Computed values

At the r²SCAN with spin–orbit coupling level, orthorhombic YPdGe [Imm2] (r2SCAN structure, axes a < c < b) shows a product ρλ of resistivity and mean free path (constant mean free path, along a) of 14.3 ×10⁻¹⁶ Ω m², a product ρλ of resistivity and mean free path (constant mean free path, along b) of 50.2 ×10⁻¹⁶ Ω m², a product ρλ of resistivity and mean free path (constant mean free path, along c) of 41.5 ×10⁻¹⁶ Ω m² and a product ρλ of resistivity and mean free path (constant mean free path, from the conductivity's mean over directions) of 26.4 ×10⁻¹⁶ Ω m². At the DD-RSH-CAM level, interstitial F in rhombohedral Bi2Te3 [R-3m] (remark: a lower state may be missing; spin-orbit coupling matters here, and is left out; this method missed its lab check) shows a transition level above valence band (+1/-1) of 0.18 eV and a transition level below conduction band (+1/-1) of 0.52 eV. According to RPBE at r²SCAN's lattice, the (Al_Si + P_Si) complex in hafnon (HfSiO4) (charge 0, Cs symmetry, local vibrational mode: the only one) (remark: its lab check passed, but had no case like this; may lie within the host's longitudinal optical band) has a harmonic wavenumber of 1128 cm-1. According to optB88-vdW//rev-vdW-DF2, an adlayer of CN on Mo/Si-terminated tetragonal MoSi2(110) (1.25 nm² cell) (remark: not checked against measurements; the surface itself rearranges) has a mean formation energy per adsorbate (11.2 per nm², against CH4(g), NH3(g) and H2(g)) of 2.92 eV, a mean formation energy per adsorbate (12.0 per nm², against CH4(g), NH3(g) and H2(g)) of 3.05 eV and a mean formation energy per adsorbate (12.8 per nm², against CH4(g), NH3(g) and H2(g)) of 3.14 eV. According to HSE06 on r²SCAN+rVV10 geometries, tetragonal (P42/nmc) ZrO2 with Ge on 6.25% of the cation sites (clamped to the polar phase's (001) plane at -2% biaxial strain, in its own lowest orientation, one quasi-random Zr30Ge2O64 cell) (remark: not checked against measurements) has a calculated band gap (counting any defect levels) of 5.8 eV. According to RPBE on rescaled r²SCAN geometries, a freestanding NW (wire axis ∥ [100], D = 0.82 nm) of cubic RhAl [Pm-3m] (12 atoms per repeat, as Al6Rh6) (remark: not checked against measurements) has an excess energy over the bulk crystal (0 K) of 0.802 eV/atom and an excess energy per nominal surface area (0 K) of 1.95 J/m². At the r²SCAN level, an In atom (bonded to 6 O; to 5 O without the defect; 3.97 Å from the defect) at interstitial H (charge -1; as a hydroxyl; nearest metals Ga at 2.5 Å, In at 2.8 Å, Zn at 2.8 Å, Zn at 3.2 Å and Ga at 3.3 Å) in amorphous 3:1:2 indium-gallium-zinc oxide (remark: not checked against measurements; a learned potential made the glass; it may ionize in a larger cell; metals trap two of the electrons, and in HSE06 such forms are almost never as stable as charge +1; without the cell's charged background, about 0.2 eV higher per unit of positive charge; with the core hole its sign may differ) shows an initial-state In 1s binding-energy shift (relative to its element's mean in the defect-free film) of -0.14 eV and an initial-state In 1s binding-energy shift (relative to the same atom without the defect) of 0.10 eV. At the PBEsol level, wurtzite ZnO with Mg on 33.3% of the cation sites ((0001) film at +3% biaxial strain, one quasi-random Zn32Mg16O48 cell, lowest unconstrained path found for polarization reversal in 48 formula units) (remark: not checked against measurements) shows a switching barrier of 42.4 meV per formula unit. According to harmonic transition-state theory on rev-vdW-DF2, the reaction CH3NC(CH3)NCHO* + O* → CH3NC(CH3)NCO* + OH* on Cu(111) (remark: this method missed its lab check on barriers) has a log10 of the forward rate constant in s⁻¹ (200 °C, per site at unit coverages) of 0.4, a log10 of the forward rate constant in s⁻¹ (300 °C, per site at unit coverages) of 2.6, a log10 of the forward rate constant in s⁻¹ (400 °C, per site at unit coverages) of 4.2 and a log10 of the backward rate constant in s⁻¹ (300 °C, per site at unit coverages) of 2.7. According to HISS, dangling bond on a germanium atom with two Ge and one O nearest neighbors, in the vicinity of the GeO2/Ge(001) interface (0.9 Å into the Ge from interface 1, total charge 0, reaction: Ge-H + H2O → Ge-OH + H2) (remark: one path at one site in one model; an end point may not be fully relaxed; more than one step, with one saddle converged; the path dips below its start; not checked against measurements) has a forward barrier of 1.23 eV. According to HSE06, Sn_Ga in free-standing monolayer GaTe (remark: such sites, shapes and spins missed their lab check) has a net spin moment (charge -1) of 0.0 μB, a distance from the Sn atom to its nearest neighbour, Ga (charge -1) of 2.73 Å and a Bader charge of the Sn atom (charge -1) of 0.55 e. According to rev-vdW-DF2//r²SCAN+rVV10, the removal of one surface atom as NiCl2(g) on NiSi(010) (Pnma, b < a and b < c) with 3.5 Cl atoms per nm² adsorbed on the clean surface (1.13 nm² cell) (remark: not checked against measurements; an upper bound; the starting surface has a lower form) has a removal energy (at the easiest site found, with any ligands taken from the surface) of 4.96 eV. According to a collision-limit estimate on ωB97M(2)//PBE0-D3(BJ), the gas-phase reaction Rh(allyl)(CO)3 → Rh(allyl)(CO)2 + CO (remark: not checked against measurements) has a log10 of an upper bound on the high-pressure rate constant in s⁻¹ (200 °C) of 11.9 and a log10 of an upper bound on the high-pressure rate constant in s⁻¹ (300 °C) of 12.9. According to HSE06-D3//r²SCAN+rVV10, SiMe3Cl adsorbed on Si(100)-(2×1), with one OH and one H on each dimer, and every OH on the same side of the row (coverage 0.85 per nm², intact) (remark: not checked against measurements) has an adsorption energy (negative if bound) of -0.53 eV. At the RPBE on r²SCAN geometries level, Sc on Ru's site at the I1 stacking fault on (0001) in Ru [P63/mmc] (remark: not checked against measurements; the reference site may not be converged) shows a segregation energy (on the site nearest the fault plane, negative if bound) of -0.360 eV. According to r²SCAN+rVV10, the reaction OH* + CF3COOH → O2CCF3* + H2O on a-SiO2 slab with 4.1 surface OH per nm² (1.45 nm² cell) (remark: this method missed its lab check on barriers; one patch of a glass that a learned potential made; the slab has a lower form) has an activation barrier (from the adsorbed state) of 1.10 eV and a transition-state energy (relative to the separated reactants) of 0.07 eV. At the HSE06 level, an O dangling bond (backed by one Si) near the interface of SiO2 on Si0.5Ge0.5(001) strained to Si (5.5 Å into the amorphous SiO2 from interface 1, Fermi level at the VBM of Si0.5Ge0.5, against H2 molecules) (remark: one site in one model; not checked against measurements) shows a formation energy from the H-passivated site (charge -1) of 2.50 eV. At the PBE0-D3(BJ)/SMD//B3LYP-D4 with no outer waters level, the aqueous conversion of [Fe(C2H3O2)(H2O)5]²⁺ (octahedral, sextet, ligand bound by 1 carboxyl O) to [Fe(C2H3O2)(H2O)4]²⁺ (octahedral, sextet, ligand bound by 2 carboxyl O) (balanced by liquid water; ligand, in any protonation state: acetate) (remark: not checked against measurements) shows a standard Gibbs energy change at 25 °C of 12.0 kJ/mol. At the r²SCAN+rVV10 level, polar orthorhombic (Pca21) Hf0.5Zr0.5O2 with Sr on 3.12% of the cation sites and compensating vacancies on 1.56% of the O sites ((001) film at -3% biaxial strain, one quasi-random Zr16Hf15SrO63 cell) shows a mean Born effective charge of Sr of 2.68 e, a mean Born effective charge of Hf of 5.23 e, a mean Born effective charge of Zr of 5.31 e and a mean Born effective charge of O of -2.64 e. According to RPBE//rev-vdW-DF2, the reaction Ti(N(CH3)2)2* + H* → Ti(N(CH3)2)* + HN(CH3)2* on Si-terminated TiSi(210) (axes b < c < a) (remark: this method puts whole depositions too far uphill) has a reaction energy (each species adsorbed separately) of 0.37 eV. According to HSE06 on r²SCAN geometries, a Ga atom (bonded to 4 O; to 5 O without the defect; 3.22 Å from the defect) at an O vacancy holding one H (charge -1; as H on metal; the missing O was bonded to 2 In and 1 Ga; nearest metals In at 1.8 Å, In at 2.2 Å, Ga at 2.9 Å, Ga at 3.2 Å and Ga at 3.2 Å) in a-In-Ga-O (cation ratio In:Ga = 2:1) (remark: such values missed their lab check; a learned potential made the glass; it may ionize in a larger cell; metals trap two of the electrons, and in HSE06 such forms are almost never as stable as charge +1; the sign means little, as η is near 1) has a quadrupole coupling C_Q of ⁷¹Ga of -18.6 MHz. At the ωB97M-V//ωB97X-D3(BJ) level, the gas-phase dissociative ionization e⁻ + SiF2(OMe) → SiF(OMe)⁺ + F + 2 e⁻ (remark: not checked against measurements) shows a thermochemical threshold energy at 0 K of 13.84 eV. According to harmonic transition-state theory on RPBE//rev-vdW-DF2, the reaction W((CH3)3CN)(N(CH3)2)2* → W(N(CH3)2)2* + (CH3)3CN* on W(110) has a log10 of the forward rate constant in s⁻¹ (200 °C) of -2.6, a log10 of the forward rate constant in s⁻¹ (300 °C) of 0.0, a log10 of the forward rate constant in s⁻¹ (400 °C) of 1.7 and a log10 of the backward rate constant in s⁻¹ (300 °C, per site at unit coverages) of -11.2. According to PBEsol ΔSCF on r²SCAN+rVV10 geometries, an N atom (bonded to 2 C, and to Si of the surface) of intact adsorbed pyridine on a-Si3N4 with 4.3 NH2/nm² and 4.3 NH/nm² (coverage 0.86 per nm²) (remark: not checked against measurements; one small patch, and a learned potential made the glass; the surface is metastable, as it has a lower form; less sure, as electrons probably drifted into a level that the hole pulls down) has a core-level N 1s binding-energy shift (relative to N bonded to 2 C in gaseous pyridine) of -0.50 eV.